According to r2SCAN-D4//ωB97X-D3(BJ), the gas-phase dissociation Zn(OMe) → Zn + OCH3 (remark: not checked against measurements) has a bond dissociation energy at 0 K of 1.22 eV. According to B2GP-PLYP-D3(BJ)//ωB97X-D3(BJ), the gas-phase dissociative electron attachment e⁻ + AlH2(NEtMe) → AlH2 + NEtMe⁻ (remark: not checked against measurements) has a thermochemical threshold energy at 0 K of 3.47 eV. At the RPBE ΔSCF on r2SCAN+rVV10 geometries level, a C atom (in C8H10O2Ru; bonded to 3 H and C; 5.6 Å above the adsorbate-free surface's top heavy atom) of the adsorbed product of the step Ru(dmbd)(CO)3 → Ru(dmbd)(CO)2* + CO* (dmbd = 2,3-dimethylbutadiene) on clean TiN(100) surface (θ = 0.86 nm⁻²) (remark: its lab check passed, but had no case like this; the product may have lower forms; the hole is probably overscreened in this small cell; a charge-transfer final state, so the main line may lie higher) shows a core-level C 1s binding energy (from the Fermi level, calibrated to one measured line) of 285.57 eV. According to PBEsol ΔSCF on r2SCAN+rVV10 geometries, an In atom (in C2H6In; bonded to 2 C, and to 2 O of the surface) of the adsorbed product of the step O-H* + InMe3 → O-InMe2* + CH4 on hydroxylated anatase TiO2(001) at a terminal OH coverage of 4.7 nm⁻² (θ = 0.78 nm⁻²) (remark: its lab check passed, but had no case like this; the real surface's full reconstruction is left out; its calibration, in a metal, may not carry over; the product may have lower forms) has a core-level In 3d5/2 binding energy (from the vacuum level of the adsorbate-free surface, calibrated to one measured line) of 449.94 eV.